At the SevenNet-0 (machine-learned potential) level, N substituting for O (N_O) in Na₂SO₄-V (1 in 16) shows a substitutional energy of 4.64 eV.

According to LDA, P substituting for C (P_C) (site 2 of 8) in TiSiC₂ (space group P3m1, No. 156) (1 in 24) (remark: doubtful: it includes the strain energy of another functional's geometry) has a substitutional energy of 0.01 eV.

At the RPBE level, Cd substituting for Mg (Cd_Mg) (next to 3 Ge and 9 Mg) in Mg₅Ge (space group R32, No. 155) (1 in 20) (remark: doubtful: it includes the strain energy of another functional's geometry) shows a substitutional energy of -0.16 eV.

According to r²SCAN, Si substituting for P (Si_P) in Ga₂Al₂N₂AsP (space group P2, No. 3) (1 in 4) has a substitutional energy of 2.31 eV.

At the r²SCAN level, Cl substituting for S (Cl_S) (site 3 of 4) in ordered W₀.₂₅Mo₀.₇₅STe (space group P3m1, No. 156) (1 in 16) (remark: doubtful: it includes the strain energy of another functional's geometry) shows a substitutional energy of 0.74 eV.

According to GGA-PBEsol, Ba substituting for Sr in SrGe2 (space group P-3m1) (1 in 9) (remark: doubtful: it includes the strain energy of another functional's geometry) has a substitutional energy of 0.01 eV.

According to GGA-PBEsol, Zn substituting for Al (Zn_Al) in ordered Ga₀.₅Al₀.₅P (space group I-42d, No. 122) (1 in 8) has a substitutional energy of 1.38 eV.

At the GGA-PBE level, Cl substituting for N (Cl_N) in ordered W₀.₅Mo₀.₅N (space group P6₃/mmc, No. 194) (1 in 16) shows a substitutional energy of 4.78 eV.

According to r²SCAN, Ta substituting for Hf (site 1 of 2) in Hf2MoSiC4 (space group P3m1) (1 in 8) (remark: doubtful: it includes the strain energy of another functional's geometry) has a substitutional energy of 0.60 eV.

According to rSCAN, Al substituting for Mg (Al_Mg) in ordered Mg₂Sn₀.₅Si₀.₅O₄ (space group F-43m, No. 216) (1 in 8) (remark: doubtful: it includes the strain energy of another functional's geometry) has a substitutional energy of 1.42 eV.

At the SevenNet-0 (machine-learned potential) level, O substituting for B (O_B) (site 1 of 2) in Rh₆B₂Sn₅ (space group P-62m, No. 189) (1 in 4) shows a substitutional energy of 2.76 eV.

At the MACE-MPA-0+D3(BJ) (machine-learned potential) level, W substituting for Nb (site 1 of 3) in Nb4As3P (space group C2) (1 in 16) shows a substitutional energy of 1.45 eV.

At the PET-MAD-S 1.6 (machine-learned potential) level, Ge substituting for P (Ge_P) (site 1 of 5) in Ga₆P₅As (space group P3m1, No. 156) (1 in 15) shows a substitutional energy of 1.64 eV.

According to r²SCAN, Sb substituting for Ge (next to 4 Ge) in SnGe3 (space group P3m1) (1 in 27) has a substitutional energy of 0.51 eV.

According to MACE-MPA-0 (machine-learned potential), Br substituting for Cl (Br_Cl) in hexagonal LaCl₃ (1 in 18) has a substitutional energy of 0.51 eV.

At the PET-MAD-S 1.6 (machine-learned potential) level, Se substituting for Te in a sheet of HfSiTe (under +0.5% of biaxial strain in its plane, 1 in 8) shows a substitutional energy of -0.88 eV.

According to revPBE, Ta substituting for W (Ta_W) (site 2 of 3) in ordered W₀.₇₅Mo₀.₂₅O₃ (space group P4, No. 75) (1 in 6) (remark: doubtful: it includes the strain energy of another functional's geometry) has a substitutional energy of -0.52 eV.

According to PW91, N substituting for C (N_C) (site 3 of 3) in 6H-SiC (space group P6₃mc, No. 186) (1 in 24) (remark: doubtful: it includes the strain energy of another functional's geometry) has a substitutional energy of -0.03 eV.

At the MACE-MPA-0 (machine-learned potential) level, P substituting for Te in Cd2SeTe (space group P3m1) (1 in 9) shows a substitutional energy of 0.85 eV.

At the r²SCAN level, Cl substituting for Se (Cl_Se) (site 3 of 3) in Zn₆S₂Se₃Te (space group Pm, No. 6) (1 in 6) shows a substitutional energy of 1.44 eV.

According to GGA-PBEsol, Se substituting for As (Se_As) in K₂GeAs₂ (space group C2/c, No. 15) (1 in 12) (remark: doubtful: it includes the strain energy of another functional's geometry) has a substitutional energy of -0.59 eV.

At the RPBE level, P substituting for C (site 6 of 6) in MoSi5C6 (space group Cm) (1 in 18) (remark: doubtful: it includes the strain energy of another functional's geometry) shows a substitutional energy of -0.27 eV.

At the r²SCAN level, Ag substituting for Pd (Ag_Pd) in kotulskite (PdTe) (space group P6₃/mmc, No. 194) (1 in 16) shows a substitutional energy of 0.69 eV.

According to LDA, Cl substituting for S (site 2 of 3) in ZrTiS3Se (space group P3m1) (1 in 12) has a substitutional energy of -0.59 eV.